{"formula": "ordered ZnS0.8Te0.2", "sg": "I-4", "xc": "DSH", "calculated smallest valence-to-conduction band gap at the same k-point [eV]": 3.440}
{"formula": "FeIn", "sg": "Pm-3m", "xc": "WC+SOC", "calculated VBM–CBM gap [eV]": 0.00}
{"formula": "Ta2NiIrPt2Zn2", "sg": "C222", "xc": "SevenNet-l3i5 (machine-learned potential)", "bulk elastic modulus [GPa]": 210}
{"formula": "Ga2TeSSe", "sg": "Cc", "xc": "HSE06 hybrid DFT", "formation energy from the elements [eV per atom]": -0.63}
{"formula": "ZnMgHgS3", "sg": "Cm", "xc": "MACE-MPA-0 (machine-learned potential)", "V/N [Å^3/atom]": 23.4}
{"formula": "K4H2ClBr", "sg": "P2/m", "case": "at p = 6 GPa", "xc": "mBEEF", "V/N [Å^3/atom]": 23.2}
{"formula": "MnTe", "sg": "Cmc21", "case": "+2.4% biaxial strain in the (100) plane", "xc": "AM05+U", "net magnetic moment μ [μB per atom]": 0.00}
{"formula": "Ag2GeTe2S", "sg": "Cmc21", "xc": "HSE06 hybrid DFT", "calculated VBM–CBM gap [eV]": 0.72}
{"formula": "Cu3Au-type MnNi3", "xc": "HSE06 hybrid DFT", "remark": "without LO-TO splitting", "highest optical phonon frequency at Γ [cm-1]": 290}
{"formula": "MgSe", "sg": "R3m", "case": "+1.6% [1-100] uniaxial strain", "experimental value": "unstrained MgSe (zincblende, F-43m): band gap 4.0 eV", "xc": "HSE12", "calculated smallest valence-to-conduction band gap at the same k-point [eV]": 3.900}
{"formula": "Zn2PdNiAs2", "sg": "P-4m2", "xc": "MACE-MPA-0 (machine-learned potential)", "remark": "doubtful: the cell and its end members may not have kept one structure", "energy relative to the composition-weighted average of NiZnAs and PdZnAs in their F-43m forms [meV atom⁻¹]": -10.53}
{"formula": "Ta6O", "sg": "C2/m", "xc": "r2SCAN meta-GGA", "lattice constant a [Å]": 4.878, "b lattice parameter [Å]": 9.642, "lattice constant c [Å]": 4.869, "ρ [g/cc]": 16.06, "mean NN distance [Å]": 2.172, "lattice angle β of the conventional cell [degrees]": 95.76}